Task: estimate the HSE result for orthorhombic intermetallic V3MoW in Cmcm.
Answer: theoretical electronic band gap 0.00 eV

Q: What does HSE give for Sn3Ge5 in Cm (remark: doubtful: it includes the strain energy of another functional's geometry)?
A: The E_f is 0.06 eV/atom.

Q: What does MACE-MPA-0 (machine-learned potential) give for tetragonal intermetallic Ir3Zn in P4/mmm?
A: The K0 is 268 GPa.

Q: What does HSE give for rhombohedral bismuth gallium fluoride (BiGaF6) in R-3 ((11-20) biaxial strain, ε = -1%)?
A: The V/N is 16.1 Å^3/atom.

Task: estimate the PET-OMat-S (machine-learned potential) result for cubic iron gallium germanide (Fe2GaGe) in Fm-3m.
Answer: V/N 12.0 Å^3/atom

Q: What does r²SCAN give for monoclinic LaBiO2Se in P2_1/m?
A: The V/N is 21.2 Å^3/atom.

Q: What does LDA give for CaPtGeSi2 in I4mm?
A: The theoretical electronic band gap is 0.00 eV.

Task: estimate the vdW-DF result for Pb2SnMgSe4 in Pm.
Answer: theoretical electronic band gap 1.20 eV

Q: What does HSE give for cubic magnesium gold antimonide (MgAuSb) in F-43m (remark: doubtful: it includes the strain energy of another functional's geometry)?
A: The E_f is -0.48 eV/atom.

Task: estimate the GGA-PBEsol result for tetragonal silver actinium lead selenide (AgAcPb2Se4) in I4/mmm.
Answer: electron effective mass m* 0.12 m_e

Task: estimate the GGA-PBEsol result for hexagonal YScCSe in P6_3mc (remark: doubtful).
Answer: phonon-limited basal-plane resistivity at 300 K 81.63 uOhm cm, e-ph resistivity at 300 K (I ∥ c) 169.9 uOhm cm, e-ph coupling constant 0.195 and 300 K electron mean free path 10.05 nm

Task: estimate the HSE result for stannite Cu2HgSiTe4.
Answer: theoretical direct gap Eg,dir 0.873 eV

Q: What does GGA-PBEsol give for orthorhombic Al4NAs3 in Amm2 ((010) plane strained biaxially by +3%, remaining dimensions unchanged)?
A: The wavenumber of the lowest-lying optical phonon at the Brillouin zone centre (negative if imaginary) is -107.2 cm⁻¹.

Task: estimate the GGA-PBEsol result for rhombohedral NaYSeTe in R3m.
Answer: E_f -1.51 eV/atom

Q: What does SevenNet-l3i5 (machine-learned potential) give for tetragonal Ti2SiC in P4/mmm?
A: The K0 is 154 GPa.

Q: What does HISS give for IrAl5 in Pmmm (remark: without LO-TO splitting)?
A: The highest-frequency Γ mode without LO–TO splitting is 414 cm⁻¹.

Task: estimate the HSE result for tetragonal Zr4GeSi in I422 ((100) plane strained biaxially by -4.5%, remaining dimensions unchanged).
Answer: wavenumber of the lowest-lying optical phonon at the Brillouin zone centre (negative if imaginary) 150.2 cm⁻¹

Task: estimate the SevenNet-0 (machine-learned potential) result for tetragonal tungsten germanide (W3Ge4) in I4/mmm.
Answer: K0 161 GPa

Q: What does LDA give for orthorhombic Sr2AgAuPd2Si4 in C222?
A: The mean density of states in a window of roughly ±0.2 eV centred on EF is 0.416 states/eV per atom.

Q: What does GGA-PBEsol give for ZnV2N4 in Fd-3m?
A: The V/N is 9.8 Å^3/atom.

Task: estimate the r²SCAN result for rhombohedral In2Al3N4As in R3m.
Answer: E_f -0.74 eV/atom

Q: What does r²SCAN give for triclinic BeGa2Te3Se in P1?
A: The theoretical electronic band gap is 1.33 eV.

Task: estimate the GGA-PBEsol result for hexagonal hafnium gallium carbide (Hf2GaC) in P6_3/mmc.
Answer: K0 149 GPa

Q: What does HSE give for rhombohedral silver nickel telluride (AgNiTe2) in R-3m (remark: doubtful: it includes the strain energy of another functional's geometry)?
A: The E_f is -0.13 eV/atom.